Simulation summary

crystal	space group	theory	cell volume per atom [A^3/atom]
B3AlSb4	Pm	PET-OMat-S+D3(BJ) (machine-learned potential)	20.5